Simulation summary

DFT-PBEsol gives LiMnAs (100) in P4/nmm (3.8 Å film) (remark: not the ground state) a mean nearest-neighbor separation of 2.391 angstrom, a separation of the film's two opposite outermost atomic planes of 2.308 angstrom and a shortest nearest-neighbor distance of 2.321 angstrom. DFT-PBEsol gives La3Pb7 (100) in Cmmm (9.5 Å film) a mean nearest-neighbor separation of 3.266 angstrom, a separation of the film's two opposite outermost atomic planes of 7.760 angstrom and a shortest nearest-neighbor distance of 3.109 angstrom. DFT-PBEsol gives the (11-20) surface of AlB2N3 in P3m1 (4.1 Å film) a mean nearest-neighbor separation of 1.540 angstrom, a separation of the film's two opposite outermost atomic planes of 3.126 angstrom and a shortest nearest-neighbor distance of 1.444 angstrom. DFT (r2SCAN) predicts that trirutile-type lithium hexafluorotitanate (001) (13.6 Å film) has a mean nearest-neighbor separation of 1.888 angstrom, a separation of the film's two opposite outermost atomic planes of 11.57 angstrom and a shortest nearest-neighbor distance of 1.855 angstrom. DFT-PBEsol predicts that MnFe2Ni3 (001) in P2/m (6.1 Å film) has a mean nearest-neighbor separation of 2.440 angstrom, a separation of the film's two opposite outermost atomic planes of 4.160 angstrom and a shortest nearest-neighbor distance of 2.418 angstrom. DFT (LDA) gives InAlPAs (11-20) in R3m (6.1 Å film) a mean nearest-neighbor separation of 2.399 angstrom, a separation of the film's two opposite outermost atomic planes of 4.563 angstrom and a shortest nearest-neighbor distance of 2.312 angstrom. DFT-PBEsol gives the (110) surface of HfVB2 in Pmn21 (8.2 Å film) a mean nearest-neighbor separation of 2.019 angstrom, a separation of the film's two opposite outermost atomic planes of 7.440 angstrom and a shortest nearest-neighbor distance of 1.771 angstrom. DFT-PBEsol gives CuPt-ordered GaP0.5As0.5 (11-20) (5.9 Å film) a mean nearest-neighbor separation of 2.366 angstrom, a separation of the film's two opposite outermost atomic planes of 4.506 angstrom and a shortest nearest-neighbor distance of 2.321 angstrom. DFT-PBE gives Co2SbAsS2 (001) in P2_1 (11.5 Å film) a mean nearest-neighbor separation of 2.283 angstrom, a separation of the film's two opposite outermost atomic planes of 10.23 angstrom and a shortest nearest-neighbor distance of 2.147 angstrom. DFT-PBE gives the (11-20) surface of SrCaSTe in R3m (4.4 Å film) a mean nearest-neighbor separation of 2.786 angstrom, a separation of the film's two opposite outermost atomic planes of 2.925 angstrom and a shortest nearest-neighbor distance of 2.648 angstrom. DFT (r2SCAN) gives PtCoO2 delafossite (11-20) (5.6 Å film) a mean nearest-neighbor separation of 1.885 angstrom, a separation of the film's two opposite outermost atomic planes of 4.218 angstrom and a shortest nearest-neighbor distance of 1.837 angstrom. DFT-PBEsol predicts that rock-salt baria (110) (11.7 Å film) (remark: doubtful) has a mean nearest-neighbor separation of 2.542 angstrom. PBE+D3(BJ) predicts that a two-dimensional crystal of CdI2 (cadmium diiodide) in R-3m (1 layer) has a mean nearest-neighbor separation of 3.006 angstrom, a z_max − z_min of the atomic positions of 3.484 angstrom and a length of lattice vector a of 4.242 angstrom. DFT-PBE gives a slab cut parallel to the (100) plane of PtPd (about 9 Å thick ({111} on the underlying cubic axes), with Ni for the outermost Pd) a mean nearest-neighbor separation of 2.666 angstrom, a z_max − z_min of the atomic positions of 6.726 angstrom and a shortest interatomic distance between a substituted site and the remainder of the film of 2.629 angstrom. PBE+D3(BJ) predicts that a two-dimensional crystal of VTeSe in P3m1 (3 layers) has a mean nearest-neighbor separation of 2.545 angstrom, a z_max − z_min of the atomic positions of 15.77 angstrom and a mean layer spacing of 6.230 angstrom. DFT-PBE predicts that the (100) surface of orthorhombic OsB2 in Pmmn (5.8 Å film) has a mean nearest-neighbor separation of 1.869 angstrom, a separation of the film's two opposite outermost atomic planes of 4.192 angstrom and a shortest nearest-neighbor distance of 1.706 angstrom. PBE+D3(BJ) predicts that a sheet of InGaSSe in P63mc (2 layers) has a mean nearest-neighbor separation of 2.513 angstrom, a z_max − z_min of the atomic positions of 13.16 angstrom and a mean layer spacing of 8.113 angstrom. DFT-PBEsol gives W3Re (0001) in R-3m (3.6 Å film) a mean nearest-neighbor separation of 2.447 angstrom, a separation of the film's two opposite outermost atomic planes of 2.391 angstrom and a shortest nearest-neighbor distance of 2.320 angstrom. DFT-PBE gives GaAlAsSb (11-20) in R3m (8.5 Å film) a mean nearest-neighbor separation of 2.529 angstrom, a separation of the film's two opposite outermost atomic planes of 7.305 angstrom and a shortest nearest-neighbor distance of 2.459 angstrom. DFT-PBE gives TiVO4 (010) in Pmn2_1 (3.7 Å film) a mean nearest-neighbor separation of 1.820 angstrom, a separation of the film's two opposite outermost atomic planes of 2.329 angstrom and a shortest nearest-neighbor distance of 1.717 angstrom. DFT-PBEsol predicts that β-molybdenum monoboride (001) (7.7 Å film) has a mean nearest-neighbor separation of 2.031 angstrom, a separation of the film's two opposite outermost atomic planes of 6.054 angstrom and a shortest nearest-neighbor distance of 1.792 angstrom. DFT-PBEsol gives RhCuAl2 (110) in P4/mmm (8.4 Å film) a mean nearest-neighbor separation of 2.533 angstrom, a separation of the film's two opposite outermost atomic planes of 6.453 angstrom and a shortest nearest-neighbor distance of 2.471 angstrom. DFT (r2SCAN) gives the (100) surface of Li2MgZrO4 in I-4m2 (6.3 Å film) a mean nearest-neighbor separation of 2.045 angstrom, a separation of the film's two opposite outermost atomic planes of 4.446 angstrom and a shortest nearest-neighbor distance of 1.969 angstrom. DFT-PBEsol gives the (100) surface of TiGaSb in Fdd2 (3.9 Å film) a mean nearest-neighbor separation of 2.607 angstrom, a separation of the film's two opposite outermost atomic planes of 3.312 angstrom and a shortest nearest-neighbor distance of 2.486 angstrom.